Simulation summary

Q: What does RPBE on r2SCAN geometries give for dissolved Ir in TaN (space group P-62m) (rich limits set by the pure elements or spontaneous vacancies, ignoring other compounds) (remark: not checked against measurements; may not be converged with the cell's size; this route is in doubt)?
A: The equilibrium activation energy of diffusion as an interstitial, from its most stable site (Ta-rich) is 6.64 eV and the equilibrium activation energy of diffusion as an interstitial, from its most stable site (N-rich) is 8.60 eV.

Q: What does RPBE on r2SCAN geometries give for Fe dissolved in WN (space group Pm-3m, no. 221) (rich limits from the elemental reference phases or the onset of spontaneous vacancy formation, neglecting secondary compound phases) (remark: not checked against measurements; this route is in doubt)?
A: The equilibrium activation energy of diffusion as an interstitial, from its most stable site (W-rich) is 6.31 eV and the equilibrium activation energy of diffusion as an interstitial, from its most stable site (N-rich) is 6.31 eV.

Q: What does r2SCAN give for Cd dissolved in NiSi2 (space group Fm-3m, no. 225) (rich limits from the elemental reference phases or the onset of spontaneous vacancy formation, neglecting secondary compound phases) (remark: not checked against measurements)?
A: The equilibrium activation energy of diffusion as an interstitial, from its most stable site (Ni-rich) is 6.62 eV and the equilibrium activation energy of diffusion as an interstitial, from its most stable site (Si-rich) is 6.45 eV.

Task: estimate the PBEsol on r2SCAN geometries result for Cd dissolved in Nb4N3 (space group I4/mmm, no. 139) (rich limits from the elemental reference phases or the onset of spontaneous vacancy formation, neglecting secondary compound phases) (remark: not checked against measurements).
Answer: equilibrium activation energy of diffusion as an interstitial, from its most stable site (Nb-rich) 6.53 eV and equilibrium activation energy of diffusion as an interstitial, from its most stable site (N-rich) 8.56 eV

Q: What does optB86b-vdW on r2SCAN geometries give for Cu dissolved in RuSi (space group Pm-3m, no. 221) (rich limits from the elemental reference phases or the onset of spontaneous vacancy formation, neglecting secondary compound phases) (remark: not checked against measurements)?
A: The equilibrium activation energy of diffusion as an interstitial, from its most stable site (Ru-rich) is 6.46 eV and the equilibrium activation energy of diffusion as an interstitial, from its most stable site (Si-rich) is 5.86 eV.